DFT results

We ran rev-vdW-DF2//r2SCAN+rVV10 on a neutral N atom on Si's site in clean strained-Si (001) surface (2×1, −1.5% in-plane strain) (2.29 nm² cell) (remark: r2SCAN+rVV10 missed its lab check; includes a rearrangement of the surface; the dopant has lost some of that site's bonds) and found that its ΔE(9→2), negative when favorable is -0.95 eV.